VNbS$_4$ [No. 65], +1% biaxial strain in the (001) plane / DFT (PBE) / near-Fermi-level density of states (DOS, window half-width ≈ 0.2 eV): 0.693 states/eV per atom / spin polarization near the Fermi level: 26.65 % / largest atomic spin magnetic moment: 0.931 μ_B / elastic strain energy: 2.095 meV/atom / half-trace of the in-plane stress tensor (compression negative): 1.874 GPa
ordered Hf$_{0.5}$Zr$_{0.5}$ [No. 187], at 3 GPa / r2SCAN+SOC / near-Fermi-level density of states (DOS, window half-width ≈ 0.2 eV): 0.744 states/eV per atom / mean Fermi velocity ⟨v$_F$⟩: 3.569 10⁵ m/s